{"formula": "trigonal Hf₂ZrSe₆", "sg": "P3̄m1, trigonal", "case": "phosphorus atom occupying a selenium lattice site (P(Se)) (site 2 of 3), 4.17% P", "xc": "r²SCANh", "remark": "doubtful", "total spin magnetic moment of the cell [μB]": 0.499, "highest spin moment of any atom [μB]": 0.065}
{"formula": "hexagonal Cu₂InGaO₄", "sg": "P6̄m2, hexagonal", "case": "neutral copper-on-indium antisite (Cu(In)), 48-atom cell", "xc": "DFT (PBE)", "total spin magnetic moment of the cell [μB]": 2, "highest spin moment of any atom [μB]": 0.780}
{"formula": "Na2Li2TeSe", "sg": "R3m", "case": "Zn substituting for Na (next to 6 Li, 1 Se and 3 Te), 12.5% Zn", "xc": "DFT (PBEsol)", "remark": "doubtful", "total spin magnetic moment of the cell [μB]": 0.184, "highest spin moment of any atom [μB]": 0.036}
{"formula": "trigonal GeBiSb₃Se₇", "sg": "P3m1, trigonal", "case": "neutral selenium-on-antimony antisite (Se(Sb)) (site 3 of 3), 36-atom cell", "xc": "DFT-LDA", "remark": "doubtful", "total spin magnetic moment of the cell [μB]": 0.001, "highest spin moment of any atom [μB]": 0.000}
{"formula": "Zn6S5Se", "sg": "P3m1", "case": "As substituting for S (site 3 of 5), 1 in 20", "xc": "PBE+D3", "remark": "doubtful: the moment doesn't fit the electron count, so bands are partly filled on this k-mesh", "total spin magnetic moment of the cell [μB]": 0.513, "highest spin moment of any atom [μB]": 0.233}
{"formula": "trigonal Al₅GaN₆", "sg": "P31m, trigonal", "case": "neutral nitrogen-site vacancy (V(N)) (site 2 of 3), 36-atom cell", "xc": "r2SCAN meta-GGA", "total spin magnetic moment of the cell [μB]": 1, "highest spin moment of any atom [μB]": 0.051}
{"formula": "trigonal Sc₂InN₃", "sg": "P3̄m1, trigonal", "case": "germanium atom occupying an indium lattice site (Ge(In)), under +3% of biaxial strain in the (0001) plane ({111} on the underlying cubic axes), 1 in 4", "xc": "r2SCAN meta-GGA", "remark": "doubtful: the cell isn't fully relaxed", "total spin magnetic moment of the cell [μB]": 0.616, "highest spin moment of any atom [μB]": 0.117}
{"formula": "trigonal SnSi₄C₅", "sg": "P3m1, trigonal", "case": "neutral silicon-site vacancy (V(Si)) (site 1 of 4), 30-atom cell", "xc": "DFT-LDA", "remark": "doubtful", "total spin magnetic moment of the cell [μB]": 0.239, "highest spin moment of any atom [μB]": 0.052}
{"formula": "Bi₂InSbS₂Te₄", "case": "zirconium atom occupying a bismuth lattice site (Zr(Bi)) (site 2 of 2) in a sheet, 1 in 4", "xc": "DFT (PBEsol)", "remark": "doubtful: the moment doesn't fit the electron count, so bands are partly filled on this k-mesh", "total spin magnetic moment of the cell [μB]": 0.773, "highest spin moment of any atom [μB]": 0.135}
{"formula": "InPS4", "sg": "C2", "case": "As substituting for S (site 1 of 2), under +0.75% of biaxial strain in the (100) plane, 25% As", "xc": "r2SCAN meta-GGA", "total spin magnetic moment of the cell [μB]": 1, "highest spin moment of any atom [μB]": 0.374}
{"formula": "orthorhombic K₂AgBi", "sg": "Cmcm, orthorhombic", "case": "neutral bismuth-site vacancy (V(Bi)), 32-atom cell", "xc": "PBE+D3(BJ)", "remark": "doubtful", "total spin magnetic moment of the cell [μB]": 0.488, "highest spin moment of any atom [μB]": 0.037}
{"formula": "CdMnS2", "sg": "R3m", "case": "In substituting for Mn, 14.3% In", "xc": "DFT (PBEsol)", "total spin magnetic moment of the cell [μB]": 29.07, "highest spin moment of any atom [μB]": 4.108}
{"formula": "rhombohedral Hf₂IrAgSn₂", "sg": "R3m, rhombohedral", "case": "niobium atom occupying a hafnium lattice site (Nb(Hf)) (4-fold site), 1 in 8", "xc": "r2SCAN meta-GGA", "remark": "doubtful: the moment doesn't fit the electron count, so bands are partly filled on this k-mesh", "total spin magnetic moment of the cell [μB]": 0.800, "highest spin moment of any atom [μB]": 0.645}
{"formula": "tetragonal HfZrGe₂O₈", "sg": "I4̄, tetragonal", "case": "phosphorus atom occupying an oxygen lattice site (P(O)) (site 1 of 2), 1 in 16", "xc": "DFT (PBE)", "total spin magnetic moment of the cell [μB]": 1, "highest spin moment of any atom [μB]": 0.372}
{"formula": "monoclinic WMoO₆", "sg": "Pc, monoclinic", "case": "niobium atom occupying a tungsten lattice site (Nb(W)), 1 in 4", "xc": "DFT (PBEsol)", "remark": "doubtful: the moment doesn't fit the electron count, so bands are partly filled on this k-mesh", "total spin magnetic moment of the cell [μB]": 0.538, "highest spin moment of any atom [μB]": 0.049}
{"formula": "ilmenite-type manganese metagermanate", "sg": "R3̄, rhombohedral", "case": "tin atom occupying a germanium lattice site (Sn(Ge)), 1 in 8", "xc": "WC", "total spin magnetic moment of the cell [μB]": 0.000, "highest spin moment of any atom [μB]": 4.425}